AgAu2Sb (P-6m2)
functional: PET-OMat-S (machine-learned potential)
formation energy: 0.0 eV atom⁻¹

CuAu-I-type GaAs0.5Sb0.5
functional: DFT-PBE
formation energy: -0.2 eV atom⁻¹

WMo2O9 (P-3m1)
functional: DFT-r2SCAN
formation energy: -2.1 eV atom⁻¹

Co2PtGe6 (Immm)
functional: DFT-r2SCAN
remark: doubtful: it includes the strain energy of another functional's geometry
formation energy: -0.1 eV atom⁻¹

TaPI (P-6m2), P-6m2 order with 35% unlike pairs
functional: PET-MAD-S 1.6 (machine-learned potential)
remark: doubtful: it includes the strain energy of another functional's geometry
formation energy: -0.3 eV atom⁻¹

HfZr2Ba3O9 (P4/mmm)
functional: SevenNet-0 (machine-learned potential)
formation energy: -3.3 eV atom⁻¹

B2NAs (R3m)
functional: SCAN
remark: doubtful: it includes the strain energy of another functional's geometry
formation energy: 0.1 eV atom⁻¹

NbAlLu4O10 (Cc)
functional: r²SCAN+D3(BJ)
remark: doubtful: it includes the strain energy of another functional's geometry
formation energy: -3.5 eV atom⁻¹

A15 V3Pb (Pm-3n)
functional: MACE-MPA-0 (machine-learned potential)
formation energy: 0.2 eV atom⁻¹

ordered Ta0.25Nb0.75C (Cmmm)
functional: DFT-PBE
formation energy: -0.6 eV atom⁻¹

MgBaF2Cl2 (R-3m)
functional: DFT-PBE
formation energy: -2.5 eV atom⁻¹

Pt2Co3Fe3 (Pmmm)
functional: DFT-r2SCAN
remark: doubtful: it includes the strain energy of another functional's geometry
formation energy: -0.2 eV atom⁻¹

L12 Ni3Ga
functional: DFT (LDA)
formation energy: -0.3 eV atom⁻¹

Ru2Ni2Cd3B2 (P4/mmm)
functional: DFT-PBE
formation energy: 0.0 eV atom⁻¹

NbWTe4 (P-6m2)
functional: rev-vdW-DF2
formation energy: -0.2 eV atom⁻¹

barium carbonate (Pnma)
functional: SevenNet-l3i5 (machine-learned potential)
formation energy: -2.2 eV atom⁻¹
measured: formation enthalpy = -291 kcal/mol (298 K)

TaHfC2 (P-6m2)
functional: revTPSS
remark: doubtful: it includes the strain energy of another functional's geometry
formation energy: -0.3 eV atom⁻¹

TaVCo2 (P4/mmm)
functional: DFT-PBEsol
formation energy: -0.2 eV atom⁻¹

ordered K0.5Na0.5HSe (Pm)
functional: revPBE
remark: doubtful: it includes the strain energy of another functional's geometry
formation energy: -0.7 eV atom⁻¹

ordered Sn0.5Ge0.25Si0.25 (P-4m2)
functional: PBE+D3
formation energy: 0.1 eV atom⁻¹

CuPAsI (Pmm2)
functional: PBEsol+SOC
remark: doubtful: it includes the strain energy of another functional's geometry
formation energy: 0.3 eV atom⁻¹

AlNb6As (Pm-3)
functional: DFT (LDA)
formation energy: -0.3 eV atom⁻¹

barium disilicide (P6/mmm)
functional: DFT-r2SCAN
formation energy: -0.4 eV atom⁻¹
measured: BaSi2 (Pnma): formation enthalpy = -36.6 kcal/mol, or -0.529 eV/atom (298 K)

NiMnP (P-62m)
functional: rev-vdW-DF2
remark: doubtful: it includes the strain energy of another functional's geometry
formation energy: -0.6 eV atom⁻¹